First-principles data

formula, space group, case, functional, result
LiUNbO6, P21/c, at 300 K, DFT (r2SCAN), lattice thermal conductivity within one 100 nm grain (a) 1.5 W/(m K); lattice thermal conductivity within one 100 nm grain (b) 3.1 W/(m K); lattice thermal conductivity within one 100 nm grain (c) 3.3 W/(m K)
Ca2CdP2, Cmc21, electrons, HSE06 + spin-orbit coupling, highest power factor over relaxation time (300 K) 11 ×10¹⁰ W/(m K² s); highest power factor over relaxation time (600 K) 29 ×10¹⁰ W/(m K² s); highest power factor over relaxation time (900 K) 48 ×10¹⁰ W/(m K² s)